[DFT (PBE)] Al2AsSb (P-4m2, tetragonal), neutral Sb vacancy (V_{Sb}), 32-atom cell: mean outward relaxation of the nearest neighbours around the defect = -0.452 angstrom, maximum atomic displacement in the host lattice = 0.649 angstrom